DFT results

formula  space group  system  functional  aluminum-27 nuclear quadrupole coupling eQV_zz/h [MHz]  η  N↑ − N↓ in the atom's Voronoi cell [electrons]  s-orbital spin population in the atom's PAW sphere [electrons]  atomic p spin population ρ<sub>p</sub> (PAW sphere) [electrons]  d-orbital spin population in the atom's PAW sphere [electrons]
alpha-Al2O3  R-3c  P on Al's site, charge -1, spin 1/2, about C3 symmetry, nucleus: Al with 6 O at 1.87 to 1.98 Å, 3.18 Å from the atom with the most spin  HSE06  2.38  0.00  0.009  -0.001  -0.001  0.001